We ran r2SCAN on RbK4CuO2Te [No. 123] (remark: doubtful) and found that its CBM effective mass is 0.75 m_0.
When Ga2AlPSb2 [No. 44] is calculated with MGGAC (remark: doubtful), the CBM effective mass is 0.21 m_0.
When FrK2I2Br [No. 8] is calculated with PBEsol, the CBM effective mass is 0.33 m_0.
When LiCu3O2 [P2] is calculated with r2SCAN, the CBM effective mass is 1.18 m_0.
We ran GLLB-SC on rock-salt KCl [Fm-3m] and found that its CBM effective mass is 0.50 m_0. When KCl (Fm-3m) is measured, the electron mass is 0.922 m_e (polaron mass, low temperature, cyclotron resonance).
We ran HSE12s on Cd3PbSn2Se4Te2 [No. 5] and found that its CBM effective mass is 0.21 m_0.
When Sr2WCO6 [No. 2] is calculated with vdW-DF-cx (remark: doubtful), the CBM effective mass is 0.36 m_0.
We ran PBEsol on CsLiO [No. 129] and found that its CBM effective mass is 0.49 m_0.